At the one-shot HSE06 on r2SCAN+rVV10 orbitals and geometries level, an antipolar Pbca HfO<sub>2</sub> (001) slab in vacuum (6 cation layers) (bare surfaces, (hkl) referred to 10.0 × 5.2 × 5.0 Å, 1 Al-for-Hf substitution and 1 H interstitial per 52 Å² cell, dopants in the second cation layer) (remark: the same calculation in r2SCAN+rVV10 missed its lab check; includes a lasting rearrangement of the host; includes a move of the H to the surface) shows a dopant segregation energy referenced to the central layers of the film (negative values favour segregation) of -1.765 eV per Al. At the LAK on r2SCAN geometries level, an O atom (bonded to 2 In and 2 Zn; 3.04 Å from the defect) at an O vacancy (charge 0; the missing O was bonded to 2 In and 2 Zn; nearest metals Zn at 1.4 Å, In at 1.8 Å, Zn at 1.9 Å, In at 2.5 Å and In at 3.5 Å) in amorphous In-Ga-Zn-O (In:Ga:Zn = 2:1:3) (remark: such values missed their lab check; a learned potential made the glass) shows a ¹⁷O QCC (C_Q) of 3.01 MHz. At the binary-encounter-Bethe (BEB) theory on G0W0 levels//ωB97X-D3(BJ) level, gaseous TaCl2(OMe) (name: dichloro(methoxo)tantalum) (remark: not checked against measurements; spin-contaminated) shows an electron-impact total ionization cross section (TICS) at 8 eV of 0.409 Å², an electron-impact total ionization cross section (TICS) at 10 eV of 1.08 Å², an electron-impact total ionization cross section (TICS) at 12 eV of 1.65 Å², an electron-impact total ionization cross section (TICS) at 15 eV of 3.81 Å², an electron-impact total ionization cross section (TICS) at 20 eV of 7.61 Å² and an electron-impact total ionization cross section (TICS) at 30 eV of 12.6 Å². At the RPBE at r2SCAN's lattice level, a complex of a P-on-Ge substitution and a P-on-Si substitution (PGe–PSi) in zincblende SiGe (C_3v configuration, 0 charge state, in the ordered alloy) shows an average P–Si bond length over 3 neighbors, defect's P closest to Si, 64-site supercell, single k-point of 2.271 Å and an average P–Ge bond length over 3 neighbors, defect's P closest to Ge, 64-site supercell, single k-point of 2.370 Å. According to r2SCAN molecular dynamics, one impact of a neutral 25 eV H atom on restructured a-Si<sub>3</sub>N<sub>4</sub> with NH<sub>2</sub> and NH (incidence along the normal, b = 0.60 Å to H at height 0.7 Å above the top and b = 0.66 Å to N at the top, aimed 0.1 Å from the highest Si atom, slab at 0 K, depths referenced to the host's highest atom, positive below, negative above) (remark: one trajectory, not a mean; a learned potential made the glass) has a potential energy gained by the system at time 22.2 fs of 2.98 eV, a potential energy gained by the system at time 63.2 fs of 3.21 eV and a potential energy gained by the system at time 103.6 fs of 2.22 eV. According to HSE06 on r2SCAN+rVV10 geometries, a bilayer of GaSe-type GaInS2 (S-Ga-In-S from the bottom) on ZrS2 in AbC AbbA stacking (stacking written from the bottom layer up, anion sites capitalized, lattice mismatch fully accommodated by strain) (remark: not checked against measurements) has an E<sub>VBM</sub> − E<sub>vac</sub> (top-side vacuum, k at 0.21 of Γ→K) of -7.072 eV, a fraction of the VBM state localized on layer 1 from the bottom of 12 %, a fraction of the VBM state localized on layer 2 from the bottom of 88 %, an energy of the conduction band bottom at M with the top-side vacuum level set to zero of -5.531 eV, a layer-resolved CBM weight (layer 1, numbered bottom to top) of 99 % and a layer-resolved CBM weight (layer 2, numbered bottom to top) of 1 %. According to r2SCAN meta-GGA, a complex of a Fe-on-Ga substitution and a Si-on-Ga substitution (FeGa–SiGa) in GaN (gallium nitride) (charge 0, C1 symmetry, local vibrational mode: the highest of 8, mainly a stretch of N-Si) has a modal KE fraction (N neighbour, 1.74 Å from defect Si) of 0.68, a proportion of the vibrational mode's kinetic energy localised on the silicon of the defect of 0.25 and an angle between the c axis and the displacement of the defect Si atom of 70 degrees. According to PBEsol ΔSCF on HSE06 geometries, an O atom (bonded to 3 Hf at 1.98 to 2.27 Å; 3.7 Å from the defect's centre; 2.1 Å into the amorphous HfO2 from the interface) at an O vacancy (charge +2; 2.7 Å into the amorphous HfO2 from the interface) in a stack of HfO2 on Si(001) (remark: atoms' shifts narrowly missed their lab check; one small model of the interface; includes a wider rearrangement of the stack; atoms move off their sites) has an O 1s chemical shift from the average binding energy in the bulk-like region of the amorphous HfO<sub>2</sub> in the absence of the defect of 0.27 eV, an O 1s binding energy shift due to initial-state effects, relative to the line averaged over the interior of the amorphous HfO<sub>2</sub> before the defect is introduced of 0.42 eV and a core-hole screening part of the oxygen 1s XPS peak shift from the mean position inside the defect-free amorphous HfO<sub>2</sub> layer of -0.15 eV. According to r2SCAN meta-GGA, substitutional titanium on the hafnium site in a monoclinic HfO<sub>2</sub>(010) capacitor with two Mo(110) electrodes and 5.6 extra oxygen atoms per square nanometer (monoclinic HfO<sub>2</sub> region, 10.5 Å away from the last atomic plane of the electrode at interface 2, bonded to 7×O, 9.4×10¹³ cm⁻²) (remark: one site in one model; not checked against measurements) has a formation energy at the electrode's Fermi level against hcp Ti and hcp Hf of 1.79 eV. According to r2SCAN meta-GGA, ZrSi2 (space group Cmcm) (C49 structure, axes c < a < b, in shear on (010) along [001], other stresses relaxed) has a lowest vibrational frequency of a small supercell strained 15.8% in shear (rigid translations removed, imaginary shown as negative) of 1.21 THz. At the r2SCAN meta-GGA level, CoSi<sub>2</sub> (cobalt disilicide) (space group No. 225) (fluorite, sheared on the (110) plane in the [001] direction, all other stresses relaxed to zero) (remark: past the first instability in r2SCAN) shows a stored elastic energy under 14% shear deformation of 64.1 meV atom⁻¹. At the r2SCAN meta-GGA level, an In atom (bonded to 6 O; 2.72 Å from the defect) at an O vacancy with one H 3.4 Å away (charge -1; as H on metal; the missing O was bonded to 1 In, 1 Ga and 2 Zn; the metals nearest to the vacant site are In at 1.4 Å, In at 2.1 Å, In at 2.1 Å, Zn at 3.0 Å and Ga at 3.4 Å) in amorphous In-Ga-Zn oxide (In:Ga:Zn = 4:2:3) (remark: such values missed their lab check, which had only other elements; a learned potential made the glass; metals trap two of the electrons, and in HSE06 such forms are almost never as stable as charge +1; the sign means little, as η is near 1) shows a ¹¹⁵In C_Q of -141 MHz and a η<sub>Q</sub> of 0.93. At the r2SCAN+rVV10 level, an unsupported 6-cation-layer (111) slab cleaved from ferroelectric o-HfO<sub>2</sub> (Pca21) (P along c, adsorption of 1 OH⁻ on the P+ surface and 1 H⁺ on the P− surface per 45 Å²) (remark: not checked against measurements) shows an average Bader charge on the cations of cation plane 1, counting from the surface with positive polarization charge of 2.65 e, an average Bader charge on the cations of cation plane 2, counting from the surface with positive polarization charge of 2.66 e, an average Bader charge on the cations of cation plane 3, counting from the surface with positive polarization charge of 2.67 e, an average Bader charge on the cations of cation plane 4, counting from the surface with positive polarization charge of 2.66 e, an average Bader charge on the cations of cation plane 5, counting from the surface with positive polarization charge of 2.67 e and an average Bader charge on the cations of cation plane 6, counting from the surface with positive polarization charge of 2.64 e. At the r2SCAN on PBEsol geometries level, amorphous Ti30Si45C25 (melt-quenched) (remark: some light atoms bonded to each other; not fully relaxed; a learned potential made the glass) shows a D(E<sub>F</sub>) of 0.40 states/(eV atom). At the r2SCAN meta-GGA level, a complex of an Y-on-Al substitution and a H interstitial defect (Y<sub>Al</sub>–H<sub>i</sub>) in AlN (aluminum nitride) (defect charge of +1) (remark: such values missed their lab check) shows an initial-state N 1s core-level shift (CLS) in binding energy vs. pristine bulk, mean over 2 atoms 3.3 Å from the defect centre of 0.56 eV. At the ωB97X-D3(BJ) level, the gas-phase ligand exchange Ta((CH3)3CN)(N(CH3)2)3 + Al(CH3)2Cl → Ta((CH3)3CN)(N(CH3)2)2Cl + Al(N(CH3)2)(CH3)2 shows a ΔS<sub>rxn</sub> at 298 K and 1 bar of -1.4 J/(mol K) and a zero-point energy difference (products minus reactants) of 3.1 kJ/mol. According to DFT (PBEsol), (Lu, H) co-doped rutile TiO<sub>2</sub> (1 Ti-site Lu and 1 interstitial H in 16 f.u.) (most stable configuration found, cell and ions fully relaxed, P1 symmetry, ideal rutile axes (a ≤ b)) (remark: the same calculation in PBEsol on the r2SCAN+rVV10 structure missed its lab check; the rutile cell can't hold a distortion that may lower it) has an ε<sub>∞</sub> along a of 6.78, a high-frequency dielectric constant along b of 6.82 and a clamped-ion dielectric constant in the c direction of 8.02. According to rev-vdW-DF2, Si<sub>2</sub>Cl<sub>6</sub> adsorbate on tetragonal MoSi<sub>2</sub>(112) (Si termination) precovered with (CH<sub>3</sub>)<sub>3</sub>CN at 2.4 nm⁻² (1.65 nm² of surface per periodic cell) (remark: this method missed its lab check on clean surfaces) has an adsorbate binding energy (negative = attractive) of -0.52 eV. At the harmonic transition-state theory on optB88-vdW//rev-vdW-DF2 level, the reaction Cu(hfac)(cod)* → Cu(CF3C(O)CC(CF3)O)(cod)* + H* on Al-terminated θ-CuAl2(001) precovered with 21.9 Cu per nm² (1.83 nm² cell, cod: 1,5-cyclooctadiene, hfac: hexafluoroacetylacetonate) (remark: the same calculation in rev-vdW-DF2 missed its lab check on clean surfaces' barriers; the surface itself rearranges; the layer rearranges into a lower form than its reference; an adsorbed state may be short-lived; it may split as it lands; the barrier may be far too high, as the path may not begin at the reactant's lowest pose; counts from the reactant's rearranged layer; the top may be too high, as its layer is in a higher form than the reactant's; the layer is metastable; may be too fast, as any rise to the separated fragments isn't counted) shows a 200 °C forward rate constant, log10(k/s⁻¹) of -3.3, a 300 °C forward rate constant, log10(k/s⁻¹) of -0.7 and a 400 °C forward rate constant, log10(k/s⁻¹) of 1.2. According to PBEsol ΔSCF on r2SCAN+rVV10 geometries, a C atom (in C12H33N4Zr; bonded to 2 H, N and C; one of 4 alike) of reacted Zr(NEtMe)4 (turned into C12H33N4Zr (with H from the slab, on O)) on amorphous Al<sub>2</sub>O<sub>3</sub> with 7.2 OH groups/nm² (θ = 0.45 nm⁻²) (remark: its lab check passed, but had no case like this; one small patch, and a learned potential made the glass; the surface is metastable, as it has a lower form; other products may be lower) has a BE(C 1s) relative to E<sub>vac</sub> of the surface prior to adsorption (single-line experimental calibration) of 290.78 eV. At the r2SCAN+rVV10 level, O-deficient, Ga-doped monoclinic ZrO<sub>2</sub> (P21/c), 6.25% of cation sites holding Ga and 1.56% of O sites empty for charge neutrality (+2% biaxial strain relative to the polar phase's (111) plane, lowest-energy orientation for this phase, one Zr<sub>30</sub>Ga<sub>2</sub>O<sub>63</sub> SQS cell) (remark: not checked against measurements) shows a ΔE vs. polar Pca21 film of 6.7 meV per formula unit. According to PBEsol ΔSCF on r2SCAN+rVV10 geometries, a Cl atom (bonded to 3 Co of the surface) of the adsorbed product of the step AlCl3 → AlCl2* + Cl* on adsorbate-free Co(0001) (θ = 1.19 nm⁻²) (remark: its lab check passed, but had no case like this; the product may have lower forms) has a BE(Cl 2p3/2) relative to the Fermi edge with single-line experimental calibration of 198.71 eV. At the r2SCAN on PBEsol geometries level, randomly distributed substitutional B on Si sites in CoSi (cobalt monosilicide) (space group No. 198) (defect site fraction 6.2/100 overall, 12% on Si sites, spin-polarized with FM initial guess) (remark: this functional tends to overestimate metals' moments) shows an electronic density of states at the Fermi energy, N(E<sub>F</sub>) of 0.28 states/(eV atom). At the HSE06 hybrid DFT level, a Ba-on-Al substitution (BaAl) in ScAl<sub>7</sub>N<sub>8</sub> (space group No. 8) (ordered compound, not a random alloy, Wyckoff site 2a, 4 × N at d<sub>avg</sub> = 1.91 Å) (remark: a lower state may be missing; a further charge may be stable; not checked against measurements) shows a minimum stable charge state of -1 e. At the ωB97M-V/C-PCM//B3LYP-D4 level, the breaking of the Zn-Se bond in a cluster model of ZnSe, Zn(OH)(H<sub>2</sub>O)<sub>2</sub>-SeH, on reaction with HBr in the aqueous phase (via initial addition of the incoming ligand to the metal, 1 M etchant as a preformed complex, 3 added explicit waters) (remark: this method missed its lab check; the change with temperature is unreliable; the metal has fewer neighbors than in many solids, so may react far more easily than its film; the metal may hold too few waters; ωB97M-V's barriers on metals are below measured ones) shows a base-10 logarithm of the per-bond Eyring rate in s⁻¹ at 80 °C and a pre-associated etchant concentration of 1 mol L⁻¹ of 6.1. At the r2SCAN ΔSCF level, a complex of a Sc-on-Hf substitution and an Y-on-Hf substitution (ScHf–YHf) in HfZrO<sub>4</sub> (HZO) (space group No. 7) (polar orthorhombic phase, Hf and Zr in alternate (001) planes, charge 0, atom: O with 2 Zr at 2.07 to 2.20 Å, 1 Sc at 2.09 Å and 1 Y at 2.30 Å, 2.1 Å from the defect) (remark: such values missed their lab check) shows an O 1s BE shift referenced to the same crystallographic site in the pristine host of -0.45 eV, an O 1s XPS chemical shift vs. the mean of all oxygen sites in the defect-free crystal of -0.22 eV, an O 1s initial-state CLS vs. the equivalent site in defect-free bulk of -0.45 eV and a core-hole screening component of the oxygen 1s XPS chemical shift vs. the same crystallographic site in the defect-free crystal of 0.00 eV. At the DFT (PBEsol) level, the P21/c monoclinic phase of HfO<sub>2</sub> with Mg dopants on 6.25% of cation sites and Mo co-dopants on 6.25% (zero pressure, one Hf<sub>28</sub>Mg<sub>2</sub>Mo<sub>2</sub>O<sub>64</sub> SQS) shows an ε<sub>r</sub>^S (static, mean) of 20.2, a lowest principal clamped static permittivity ε^S of 16.2, an intermediate principal clamped static permittivity ε^S of 21.2 and a greatest principal value of the static relative permittivity tensor at zero strain change of 23.1. At the HISS level, interstitial O near the interface of SiO2 on Si3N4 (1.4 Å into the amorphous Si3N4 from interface 2, bonded to 2 Si at charge +2, bonded to 2 Si at charge -2) (remark: one site in one model; the glass itself may hold the carrier; includes a wider rearrangement of the stack; the defect moves or rebonds away from this site; not converged with the cell's size; its depth differs with its charge; the same calculation in HSE06 missed its lab check) shows an E(+2/+1) − E<sub>V</sub>, with E<sub>V</sub> of amorphous Si<sub>3</sub>N<sub>4</sub> of 0.43 eV. At the B3LYP-D4/C-PCM with no outer waters level, aqueous-phase [Cu(C<sub>10</sub>H<sub>8</sub>N<sub>2</sub>)(H<sub>2</sub>O)<sub>4</sub>]2+ (octahedral, doublet, ligand bound by 2 ring N; ligand, in any protonation state: 2,2′-bipyridine) shows a Cu–N(ring) bond length of 2.006 Å, a length of the shortest Cu–OH₂ bond of 2.055 Å and a maximum Cu–O(water) bond length of 2.383 Å. According to HSE06 hybrid DFT, Ti on Mg's site next to a vacancy of Mg in MgO (space group Fm-3m) (in its lowest form at each charge) (remark: the supercell may bias an open shell's anisotropy; not checked against measurements) has a change in defect formation energy at -1.5% volumetric strain under hydrostatic deformation, charge state -2, Fermi level at the VBM of 122 meV, a change in defect formation energy at +1.5% volumetric strain under hydrostatic deformation, charge state -2, Fermi level at the VBM of -125 meV, a strain-induced change in formation energy of the defect in charge state -2 with the Fermi level at the valence band maximum, most favourable orientation, (001) biaxial strain of -2% of 50 meV, a strain-induced change in formation energy of the defect in charge state -2 with the Fermi level at the valence band maximum, most favourable orientation, (001) biaxial strain of +2% of -324 meV, an E<sub>form</sub>(ε = -1%) − E<sub>form</sub>(ε = 0), uniaxial σ ∥ [110], q = -2, E<sub>F</sub> = E<sub>V</sub>, lowest-energy orientation of -34 meV and an E<sub>form</sub>(ε = +1%) − E<sub>form</sub>(ε = 0), uniaxial σ ∥ [110], q = -2, E<sub>F</sub> = E<sub>V</sub>, lowest-energy orientation of -154 meV. According to RPBE on r2SCAN geometries, a Nb-on-Rh substitution (NbRh) in RhSi (rhodium silicide) (space group No. 62) (rich limits from the elemental reference phases or the onset of spontaneous vacancy formation, neglecting secondary compound phases) (remark: not checked against measurements; may not be converged with the cell's size) has a solution energy of Nb under Rh-rich conditions, relative to bulk Nb of 1.79 eV and a solution energy of Nb under Si-rich conditions, relative to bulk Nb of 0.21 eV. According to ωB97X-D3(BJ), gaseous Ru(MeCp)Cl has a dipole moment of 4.54 D.